Calculated properties

the reaction CCCHCO* → CHCO* + C2* on Mo(110)
functional: harmonic transition-state theory on r2SCAN+rVV10//rev-vdW-DF2
remark: the same calculation in rev-vdW-DF2 missed its lab check on barriers
log10 of the forward rate constant in s⁻¹ (200 °C): 5.1
log10 of the forward rate constant in s⁻¹ (300 °C): 6.5
log10 of the forward rate constant in s⁻¹ (400 °C): 7.5
log10 of the backward rate constant in s⁻¹ (300 °C, per site at unit coverages): -0.4

C₂H₂* → 2 CH* on Ru(101̄5)
functional: harmonic transition-state theory on r2SCAN+rVV10//rev-vdW-DF2
remark: the same calculation in rev-vdW-DF2 missed its lab check on barriers
log10 of the forward rate constant in s⁻¹ (200 °C): 1.4
log10 of the forward rate constant in s⁻¹ (300 °C): 3.4
log10 of the forward rate constant in s⁻¹ (400 °C): 4.9
log10 of the backward rate constant in s⁻¹ (300 °C, per site at unit coverages): -0.8
log10 of the reaction probability per collision from the gas (300 °C): 0.0

the reaction CH2CH* → CH2* + CH* on Ni/Si-terminated NiSi(010) (axes b < a < c)
functional: harmonic transition-state theory on optB88-vdW//rev-vdW-DF2
remark: the same calculation in rev-vdW-DF2 missed its lab check on barriers; the surface itself rearranges; the barrier may be too low, as DFT didn't follow the whole path
log10 of the forward rate constant in s⁻¹ (200 °C): -1.3
log10 of the forward rate constant in s⁻¹ (300 °C): 1.2
log10 of the forward rate constant in s⁻¹ (400 °C): 2.9
log10 of the backward rate constant in s⁻¹ (300 °C, per site at unit coverages): -2.0

c-[CCCH₂CH₂CCCH₂CH₂]* + O* → c-[CCCH₂CH₂CCCH₂CH]* + OH* on Ir(211)
functional: harmonic transition-state theory on RPBE//rev-vdW-DF2
log10 of the forward rate constant in s⁻¹ (200 °C, per site at unit coverages): -4.0
log10 of the forward rate constant in s⁻¹ (300 °C, per site at unit coverages): -1.0
log10 of the forward rate constant in s⁻¹ (400 °C, per site at unit coverages): 1.0
log10 of the backward rate constant in s⁻¹ (300 °C, per site at unit coverages): -2.2

reaction cyclo[C(CH2CH3)CH2CH2CHCH]* → EtCpH* + H* on Rh(211), EtCpH: 1-ethylcyclopentadiene
functional: harmonic transition-state theory on RPBE//rev-vdW-DF2
log10 of the forward rate constant in s⁻¹ (200 °C): 10.4
log10 of the forward rate constant in s⁻¹ (300 °C): 10.8
log10 of the forward rate constant in s⁻¹ (400 °C): 11.1
log10 of the backward rate constant in s⁻¹ (300 °C, per site at unit coverages): 6.8

decomposition of SiH₄* to SiH₃* + H* on the Co/Si termination of CoSi(100) in the presence of preadsorbed cobalt (20.5 atoms/nm²), supercell area of 1.17 nm²
functional: harmonic transition-state theory on RPBE//rev-vdW-DF2
remark: it may split as it lands; the barrier may be too low, as DFT didn't follow the whole path
log10 of the forward rate constant in s⁻¹ (200 °C): 12.8
log10 of the forward rate constant in s⁻¹ (300 °C): 12.8
log10 of the forward rate constant in s⁻¹ (400 °C): 12.7

surface reaction SiF₂CH₃* → SiFCH₃* + F* on the Ni-terminated δ-Ni₂Si(100) surface (axes b < a < c)
functional: harmonic transition-state theory on rev-vdW-DF2
remark: this method missed its lab check on barriers
log10 of the forward rate constant in s⁻¹ (200 °C): 3.9
log10 of the forward rate constant in s⁻¹ (300 °C): 5.5
log10 of the forward rate constant in s⁻¹ (400 °C): 6.6
log10 of the backward rate constant in s⁻¹ (300 °C, per site at unit coverages): 10.6

step in which adsorbed CH₂CHO and adsorbed O react to give adsorbed CHCHO and adsorbed OH on W(110)
functional: harmonic transition-state theory on optB88-vdW//rev-vdW-DF2
remark: the same calculation in rev-vdW-DF2 missed its lab check on barriers
log10 of the forward rate constant in s⁻¹ (200 °C, per site at unit coverages): -0.7
log10 of the forward rate constant in s⁻¹ (300 °C, per site at unit coverages): 1.6
log10 of the forward rate constant in s⁻¹ (400 °C, per site at unit coverages): 3.3
log10 of the backward rate constant in s⁻¹ (300 °C, per site at unit coverages): 8.3

reaction SiHCl2* → SiCl2* + H* on Si-terminated ZrSi2(021) (axes c < a < b)
functional: harmonic transition-state theory on optB88-vdW//rev-vdW-DF2
remark: the same calculation in rev-vdW-DF2 missed its lab check on barriers; the barrier may be too low, as DFT didn't follow the whole path
log10 of the forward rate constant in s⁻¹ (200 °C): 7.9
log10 of the forward rate constant in s⁻¹ (300 °C): 8.8
log10 of the forward rate constant in s⁻¹ (400 °C): 9.4
log10 of the backward rate constant in s⁻¹ (300 °C, per site at unit coverages): 5.8

CH₂CH* dissociation to C₂H₂* + H* at the (0001) surface of cobalt
functional: harmonic transition-state theory on rev-vdW-DF2
remark: this method missed its lab check on barriers
log10 of the forward rate constant in s⁻¹ (200 °C): 11.5
log10 of the forward rate constant in s⁻¹ (300 °C): 11.7
log10 of the forward rate constant in s⁻¹ (400 °C): 11.8
log10 of the backward rate constant in s⁻¹ (300 °C, per site at unit coverages): 4.4

Ni(cyclo[CCHCHCHCH])(NO)* dissociation to Ni(NO)* + cyclo[CCHCHCHCH]* over the Al/Ni-terminated (110) facet of NiAl
functional: harmonic transition-state theory on rev-vdW-DF2
remark: this method missed its lab check on barriers; the barrier may be too low, as DFT didn't follow the whole path; DFT didn't follow the whole path
log10 of the forward rate constant in s⁻¹ (200 °C): -2.9
log10 of the forward rate constant in s⁻¹ (300 °C): 0.0
log10 of the forward rate constant in s⁻¹ (400 °C): 2.0
log10 of the backward rate constant in s⁻¹ (300 °C, per site at unit coverages): 4.8

the reaction CH3NH* → CH2NH* + H* on Al-terminated RuAl(100)
functional: harmonic transition-state theory on optB88-vdW//rev-vdW-DF2
remark: the same calculation in rev-vdW-DF2 missed its lab check on barriers
log10 of the forward rate constant in s⁻¹ (200 °C): 0.5
log10 of the forward rate constant in s⁻¹ (300 °C): 2.7
log10 of the forward rate constant in s⁻¹ (400 °C): 4.2
log10 of the backward rate constant in s⁻¹ (300 °C, per site at unit coverages): 6.4

the reaction Cu(acac)2* → Cu(CH3C(O)CHC(CH2)O)(acac)* + H* on Al-terminated θ-CuAl2(001) precovered with 3.8 CH3 per nm², 1.83 nm² cell, acac: acetylacetonate
functional: harmonic transition-state theory on r2SCAN+rVV10//rev-vdW-DF2
remark: the same calculation in rev-vdW-DF2 missed its lab check on clean surfaces' barriers; the surface itself rearranges; it may split as it lands; the search may have missed a lower arrangement of the layer; may be too fast, as any rise to the separated fragments isn't counted
log10 of the forward rate constant in s⁻¹ (200 °C): 3.3
log10 of the forward rate constant in s⁻¹ (300 °C): 4.8
log10 of the forward rate constant in s⁻¹ (400 °C): 6.0

the reaction CNH2* → NH2* + C* on Si-terminated tetragonal MoSi2(112)
functional: harmonic transition-state theory on rev-vdW-DF2
remark: this method missed its lab check on barriers
log10 of the forward rate constant in s⁻¹ (200 °C): 1.3
log10 of the forward rate constant in s⁻¹ (300 °C): 3.3
log10 of the forward rate constant in s⁻¹ (400 °C): 4.6

SiH₂Cl₂* → SiHCl₂* + H* on Si-terminated CoSi₂(111) with 16.1 Si/nm² preadsorbed, supercell area of 1.12 nm²
functional: harmonic transition-state theory on optB88-vdW//rev-vdW-DF2
remark: the same calculation in rev-vdW-DF2 missed its lab check on clean surfaces' barriers
log10 of the forward rate constant in s⁻¹ (200 °C): 5.8
log10 of the forward rate constant in s⁻¹ (300 °C): 6.9
log10 of the forward rate constant in s⁻¹ (400 °C): 7.7
log10 of the backward rate constant in s⁻¹ (300 °C, per site at unit coverages): 0.5
log10 of the reaction probability per collision from the gas (300 °C): -5.4

the reaction Ir(Me-amd)(CO)2* → Ir(Me-amd)(CO)* + CO* on Si-terminated IrSi(011) (axes b < a < c), Me-amd: N,N'-dimethylacetamidinate
functional: harmonic transition-state theory on r2SCAN+rVV10//rev-vdW-DF2
remark: the same calculation in rev-vdW-DF2 missed its lab check on barriers
log10 of the forward rate constant in s⁻¹ (200 °C): 5.1
log10 of the forward rate constant in s⁻¹ (300 °C): 6.6
log10 of the forward rate constant in s⁻¹ (400 °C): 7.7
log10 of the backward rate constant in s⁻¹ (300 °C, per site at unit coverages): 3.3
log10 of the reaction probability per collision from the gas (300 °C): 0.0